Simulation summary

## TaNb3In2C2 (P3m1)
r2SCAN meta-GGA results
B0: 173 GPa

## defect chalcopyrite HgAl2Te4
ensemble Monte Carlo (on r²SCAN's valleys corrected by HSE06) results
relative decrease in electron velocity between the peak-velocity field and twice that field: 13 %
electron peak velocity v_peak: 0.85 10⁷ cm/s
field E at which electron vd reaches 90% of v_max: 44 kV/cm
Monte Carlo electron mobility along the field: 250 cm²/Vs
mean electron energy ⟨E⟩ (F = 100 kV/cm): 0.278 eV
average electron velocity over the first 50 nm at 100 kV/cm: 1.10 10⁷ cm/s

## V3Ni (Pm-3n)
r2SCAN meta-GGA results
ΔHf: -0.2 eV per atom

## Sr4Cu2O7 (P21/c)
AMSET without the carriers' screening of phonons (r²SCAN's bands fitted to HSE06's, with spin-orbit coupling) results
POP share of the total electron scattering rate at 600 K (pure crystal): 98 %
n-type power factor anisotropy at 600 K (AMSET, best-axis peak over worst-axis value at the same doping): 2.7
n-type PF_max at 600 K (AMSET, best axis): 1.6 μW/(cm K²)
σ (AMSET, ne = 10¹⁹ cm⁻³, T = 600 K): 1 S/cm
electron mobility at n = 10¹⁹ cm⁻³ and 600 K (AMSET): 1 cm²/Vs

## CaTiF5 (C2/c)
Boltzmann equation in the hybrid HSE06 results
remark: without scattering by spins
max-to-min anisotropy ratio of the phonon thermal conductivity at room temperature from HSE06 BTE calculations: 1.79
min. principal κL (300 K, BTE, HSE06): 2.36 W m-1 K-1
average lattice thermal conductivity at room temperature (HSE06): 3.16 W m-1 K-1

## orthorhombic calcium titanate
r²SCAN+rVV10 results
ΔHf: -3.5 eV per atom
observed: formation enthalpy = -1658.5 kJ/mol (perovskite, 298 K)

## ZnAl2Se4 (zinc aluminum selenide) (Fd-3m), (310) surface plane
r2SCAN meta-GGA results
E_surf: 0.5 J/m²

## Y2SCl2 (R-3m)
r²SCAN+D4 results
modulus of elasticity in shear: 13 GPa
elastic modulus: 35 GPa

## SrZnOTe (P63mc)
r2SCAN meta-GGA results
mass density: 5.25 g cm⁻³
energy relative to competing phases: 12 meV atom⁻¹
crystal binding energy relative to isolated atoms: 3.92 eV per atom

## In3Se2S2 (C2/m)
DFT (PBEsol) results
volume: 23 Å3/atom

## Ta4BeAl (P4/mcc)
r2SCAN meta-GGA results
modulus of elasticity in shear: 121 GPa
elastic modulus: 300 GPa

## Ca4GaSi3 (Pmm2)
r2SCAN meta-GGA results
spin polarization of the current (negative for minority spin): 0.00 %
ħω_p (minimum over directions): 0.60 eV
ωp (maximum over directions): 3.34 eV
ρλ product: 44.4 10⁻¹⁶ Ω m²
best-axis resistivity scaling figure of merit ρ0 × λ: 23.4 10⁻¹⁶ Ω m²
product of bulk resistivity and mean free path along the least favourable axis: 513.2 10⁻¹⁶ Ω m²

## Sr3Ge2O7 (P21/c)
r²SCAN+rVV10 results
modulus of elasticity in shear: 36 GPa
elastic modulus: 94 GPa

## BaGa2GeS6 (BGGS) (P1)
r²SCAN with independent particles and HSE06's gap, at long wavelengths results
IPA birefringence Δn(0) in the static limit: 0.050
n(0) (IPA): 2.31

## Sc3MnNi8 (R3m)
r2SCAN meta-GGA results
modulus of elasticity in shear: 71 GPa
elastic modulus: 185 GPa

## Na2Lu2B2TeO10 (P21/c), (010) surface
r2SCAN meta-GGA results
E_surf: 0.7 J/m²

## ZrTa5C6 (C2/m)
r²SCAN with the coupling to phonons results
γ (r2SCAN): 14.70 mJ/(mol K²)

## (010) olivine-type LiScGeO4 surface
r²SCAN+U results
VBM depth below vacuum: 6.9 eV

## Sb3Te2 (R-3m)
r²SCAN+rVV10 results
mass density: 6.60 g cm⁻³
energy relative to competing phases: 36 meV atom⁻¹
crystal binding energy relative to isolated atoms: 2.73 eV per atom
total DOS at the Fermi energy: 0.54 per eV per atom

## BaSrZrNbO6 (F-43m)
HSE06 hybrid DFT results
net spin moment: 0.1 μB per atom

## ZnO (zinc oxide)
r²SCANh results
high-frequency dielectric constant: 3.91
lowest zone-center optical phonon frequency: 95 cm^-1
highest phonon frequency at Γ with the non-analytical term correction: 587 cm^-1
observed: electronic permittivity = 3.75 (wurtzite)

## Sr3Al2O6 (tristrontium aluminate) (I4/mmm)
perturbation theory (r²SCAN) results
high-frequency dielectric constant ε∞ used in the AMSET calculation: 3.4

## CaSc2Te4 (C2/m)
r2SCAN meta-GGA results
B0: 37 GPa

## Zr2Pd2Au (I4/mmm)
r2SCAN meta-GGA results
ΔHf: -0.7 eV per atom